Simulation summary

We ran r2SCAN with HSE06 band edges on the point defect S(F) in BaGaBO3F2 (P63/m) (under the most favorable growth conditions for the defect) (remark: further charges may be stable) and found that its formation energy with Fermi level at valence band top (charge +2) is -0.85 eV.

When UAuFrTe3 (Cmcm) is calculated with r2SCAN+rVV10, the field gradient Vzz (Au) is -4.89 ×10²¹ V/m², the field gradient's asymmetry (Au) is 0.19, the quadrupole coupling size (Au) is 64.6 MHz and the highest NQR line (Au) is 32.5 MHz.

We ran r2SCAN on an InAlAs2 channel with an a-Ti0.9Ta0.1O2.05 dielectric (remark: a learned potential made the glass; this method failed its lab check) and found that its insulator density is 3.659 g/cm³ and its insulator's optical permittivity is 4.403.

When Ba2Ir2Ge2B (C2/m) is calculated with r2SCAN, the field gradient Vzz (Ir) is 8.08 ×10²¹ V/m² and the field gradient's asymmetry (Ir) is 0.14.

We ran r2SCAN+rVV10 shifted to the HSE06 gap on C8H7Cl2N3S (P-1) and found that its Abbe number is 8.3.

We ran r2SCAN+U+rVV10 on NH4CoCl3 (P1) and found that its magnetic moment is 0.00 μB per atom.

When Zn3AuLa2 (Pmm2) is calculated with r2SCAN, the field gradient Vzz (Au) is 45.5 ×10²¹ V/m², the field gradient's asymmetry (Au) is 0.22, the quadrupole coupling size (Au) is 601 MHz and the highest NQR line (Au) is 303 MHz.

We ran r2SCAN+rVV10 on Pnma IrSi(101) on Cmc21 Cs2S3(110) (remark: this method failed a lab check: work of separation) and found that its work of separation is 0.91 J/m².

When Pt8Rh2Fe (C2/m) is calculated with r2SCAN + SOC, the orbital moments (spins along b, Fe) is 0.073 μB, the orbital moments (spins along b, Rh) is 0.030 μB, the orbital moments (spins along [0.23 0 1], Fe) is 0.072 μB and the orbital moments (spins along [0.23 0 1], Rh) is 0.028 μB.

We ran r2SCAN+U on GeVO4 (I-4) (at 600 K) and found that its cubic forces at classical thermal displacements percent of harmonic is 23, its four phonon percent of heat carrying phonons scattering is 53 and its tunnelling percent of conductivity is 20.

We ran r2SCAN+rVV10 shifted to the HSE06 gap on C12H5N5O2S6 (P-1) and found that its direct absorption at 589 nm is 3.5 per μm.

When Au2Ir2Sc5 (Cmce) is calculated with r2SCAN, the field gradient Vzz (Ir) is -15.1 ×10²¹ V/m², the field gradient's asymmetry (Ir) is 0.74, the quadrupole coupling size (Ir) is 298 MHz, the highest NQR line (Ir) is 162 MHz, the field gradient Vzz (Au) is -16.8 ×10²¹ V/m² and the field gradient's asymmetry (Au) is 0.20.

When the point defect Sn(Te) in Te2SO7 (Pmn21) (under the most favorable growth conditions for the defect) is calculated with r2SCAN+rVV10 with HSE06 band edges (remark: further charges may be stable), the formation energy with Fermi level at valence band top (charge 0) is 0.76 eV.

We ran r2SCAN on ordered CuSb0.5As0.5 (Amm2) and found that its daylight through a 10 nm film is 31 %.

We ran r2SCAN + SOC on GaMnPd2 (I4/mmm) and found that its orbital moments (spins along c, Mn) is 0.010 μB and its orbital moments (spins along b, Mn) is 0.015 μB.

We ran r2SCAN and r2SCAN+rVV10 on ordered InSe0.75S0.25 (P63mc) (remark: signs depend on the cell's orientation) and found that its electrons' part of the Pockels coefficient (r33) is 0.00 pm/V.